First-principles data

SnAu2F8 [P-1], sheet, 1 layer; DFT (LDA); E_vac − E_VBM: 8.80 eV
layered antiperovskite Na4OI2, (100) slab, slab thickness = 9.3 Å; DFT-r2SCAN; E_vac − E_VBM: 4.56 eV
monoclinic PbTiO3 (lead titanium oxide) [C2/m, no. 12], (010) slab, slab thickness = 3.8 Å; DFT-PBEsol; E_vac − E_VBM: 5.51 eV; vs lab value: PbTiO3 (P4mm): ionisation energy 6.9 eV (valence band maximum relative to vacuum)
AcFBrI [R3m], sheet, 2 layers; TASK (remark: doubtful); E_vac − E_VBM: 6.96 eV
BeTl2GeTe4 [I-42m], (001) surface, 16.4 Å film; DFT-r2SCAN; E_vac − E_VBM: 4.95 eV
2H-CuAlO2, (10-10) slab, slab thickness = 12.3 Å; BEEF-vdW; E_vac − E_VBM: 5.09 eV
trigonal Ag2HfCl6 (silver hafnium chloride) [P-31m, no. 162], 2D form, 4-layer; r2SCAN+D3(BJ); E_vac − E_VBM: 7.07 eV
rhombohedral SnGe3S2Se2 [R3m, no. 160], (11-20) slab, slab thickness = 3.9 Å; DFT-PBEsol; E_vac − E_VBM: 4.89 eV